Computed values

compound & case & method & remark & initial-state ΔBE(Si 2p) due to the defect (single atom, higher ΔBE of 2 site types 4.1 Å from defect center) [eV] & Si 2p ΔBE due to the defect (initial state, single atom, r = 4.2 Å from the defect centre) [eV] \\
\hline
SiO2 on Si(001) under 1.5% biaxial tension & Si dangling bond (backed by three Si, a centre of the Pb family) (charge -1; 0.7 Å into the Si from the interface; nearest its centre are Si at 0.0 Å, Si at 2.3 Å and Si at 2.4 Å) in a stack & PBEsol on HSE06 geometries & atoms' shifts narrowly missed their lab check; one small model of the interface & -0.36 & -0.39 \\